Computed values

VMoSi4 (C2/m) by r2SCAN meta-GGA → average distance from Si to its 10 nearest neighbors 2.589 Å